We ran ωB97M-V/SMD//B3LYP-D4 on aq. H₂O₂ oxidation of GeH₂(OH)-SeGeH₃ (Ge-Se bond, GeSe cluster model) (3 further explicit waters, etchant at 1 mol/L, a second alternative to the lowest path found, multistep oxidation) (remark: this method missed its lab check; probably too high, as this functional overestimates saddles with a long O-O bond) and found that its free energy of activation ΔG_act (25 °C, max. rise from reactants or any prior minimum) is 149.6 kJ/mol. We ran ωB97M-V/SMD//B3LYP-D4 on Si–C bond oxidation by H₂O₂ in aqueous solution for the Si(OH)F₂-CH₃ cluster model of low-k organosilicate glass (1 M etchant, +3 explicit H2O, multi-step oxidation) (remark: this method missed its lab check; probably too high, as this functional overestimates saddles with a long O-O bond) and found that its free energy of activation ΔG_act (25 °C, max. rise from reactants or any prior minimum) is 147.0 kJ/mol, its log10 of the reaction rate per bond in 1/s from the Eyring equation at 25 °C with 1 M etchant is -13.0 and its log_10 of the per-bond second-order Eyring rate constant (M⁻¹ s⁻¹) at 25 °C in the dilute limit is -13.0. We ran ωB97M-V/C-PCM//B3LYP-D4 on the aqueous cleavage of the Si-O bond of Si(OH)3-OAl(OH)2(H2O) (a cluster model of a silicate of Al) by HF with H3O⁺ (3 further explicit waters, etchant at 1 mol/L, its parts already together, associative path) (remark: this method missed its lab check; the metal has fewer neighbors than in many solids, so may react far more easily than its film; the metal may hold too few waters; forms with a further bridge, which can be much lower, were left out) and found that its free energy of activation ΔG_act (25 °C, max. rise from reactants or any prior minimum) is 57.0 kJ/mol and its log10 k (Eyring, per bond, k in s⁻¹, 25 °C, 1 M preassociated etchant) is 2.8. We ran r²SCAN-D4/SMD//B3LYP-D4 on the aqueous cleavage of the Si-O bond of SiH(GeH3)2-OH (a cluster model of SiGe) by HF2⁻ (3 further explicit waters, etchant at 1 mol/L, associative path) (remark: this method missed its lab check) and found that its free energy of activation ΔG_act (25 °C, max. rise from reactants or any prior minimum) is 46.5 kJ/mol and its log10 of the reaction rate per bond in 1/s from the Eyring equation at 25 °C with 1 M etchant is 4.7. When the cleavage of the In–As bond by HF in water for the In(OH)₂(H₂O)-AsH₂ cluster model of InAs (microsolvated by 4 extra waters, 1 mol/L etchant, metal binds the entering ligand first) is calculated with LC-ωPBE-D3(BJ)/SMD//B3LYP-D4 (remark: this method missed its lab check; the metal has fewer neighbors than in many solids, so may react far more easily than its film; the metal may hold too few waters; ωB97M-V's barriers on metals are below measured ones), the activation free energy at 25 °C (largest rise from the reactants or any earlier minimum, on or off the pathway) is 86.4 kJ/mol and the log10 of the reaction rate per bond in 1/s from the Eyring equation at 25 °C with 1 M etchant is -2.4. We ran r²SCAN-D4/SMD//B3LYP-D4 on the aqueous cleavage of the Si-O bond of SiF-O at a corner of the prism Si6O9, on the edge between its two triangles, whose other corners bear H (a cluster model of SiO2) by F⁻ (3 additional explicit water molecules, 1 M etchant, associative mechanism) (remark: this method missed its lab check) and found that its free energy of activation ΔG_act (25 °C, max. rise from reactants or any prior minimum) is 39.6 kJ/mol and its log10 of the reaction rate per bond in 1/s from the Eyring equation at 25 °C with 1 M etchant is 5.9. When the aqueous cleavage of the Si-O bond of Si(OSiH3)F2-OSiH3 (a cluster model of SiO2) by acid hydrolysis with H3O⁺ (2 further explicit waters, etchant at 1 mol/L, an alternative to the lowest path found, associative path) is calculated with r²SCAN-D4/SMD//B3LYP-D4 (remark: this method missed its lab check; probably too high, as the hydronium must stay beside the bond), the free energy of activation ΔG_act (25 °C, max. rise from reactants or any prior minimum) is 79.4 kJ/mol. When the aqueous cleavage of the Si-N bond of Si(CH3)3-NHSiH3 (a cluster model of SiCN) by HF with HCl (3 further explicit waters, etchant at 1 mol/L, its parts already together, direct path with no adduct) is calculated with ωB97M-V/C-PCM//B3LYP-D4 (remark: this method missed its lab check; ωB97M-V's Si-N barriers are far below those from measured etch rates), the free energy of activation ΔG_act (25 °C, max. rise from reactants or any prior minimum) is 38.6 kJ/mol and the log10 k (Eyring, per bond, k in s⁻¹, 25 °C, 1 M preassociated etchant) is 6.0. When the aqueous cleavage of the Si-Si bond of SiH(OSiH3)2-SiH3 (a cluster model of silicon's native oxide) by acid hydrolysis with H3O⁺ (3 further explicit waters, etchant at 1 mol/L, direct path with no adduct) is calculated with PBE0-D3(BJ)/SMD//B3LYP-D4 (remark: this method missed its lab check; probably too high, as the hydronium must stay beside the bond), the free energy of activation ΔG_act (25 °C, max. rise from reactants or any prior minimum) is 158.3 kJ/mol and the log10 of the reaction rate per bond in 1/s from the Eyring equation at 25 °C with 1 M etchant is -14.9. We ran ωB97M-V/C-PCM//B3LYP-D4 on the aqueous cleavage of the Si-C bond of SiF3-CH2Si(OH)3 (a cluster model of SiC or SiCO) by HF2⁻ (3 further explicit waters, etchant at 1 mol/L, associative path) (remark: this method missed its lab check) and found that its free energy of activation ΔG_act (25 °C, max. rise from reactants or any prior minimum) is 109.5 kJ/mol and its log10 of the reaction rate per bond in 1/s from the Eyring equation at 25 °C with 1 M etchant is -6.4. We ran LC-ωPBE-D3(BJ)/SMD//B3LYP-D4 on the cleavage of the Cd–Te bond by H₃PO₄ in water for the Cd(OH)(H₂O)₂-TeH cluster model of CdTe (3 additional explicit water molecules, 1 M etchant, direct pathway without an adduct, not the lowest path found) (remark: this method missed its lab check; the metal has fewer neighbors than in many solids, so may react far more easily than its film; the metal may hold too few waters; ωB97M-V's barriers on metals are below measured ones) and found that its free energy of activation ΔG_act (25 °C, max. rise from reactants or any prior minimum) is 60.1 kJ/mol. We ran ωB97M-V/C-PCM//B3LYP-D4 on the cleavage of the Ge–Si bond by HF in water for the Ge(SiH₃)(OH)F-SiH₃ cluster model of SiGe (3 added explicit waters, c(etchant) = 1 mol/L, associative path instead of the lowest path located) (remark: this method missed its lab check; ωB97M-V's barriers for Ge and SiGe are far above those from measured etch rates) and found that its free energy of activation ΔG_act (25 °C, max. rise from reactants or any prior minimum) is 171.0 kJ/mol.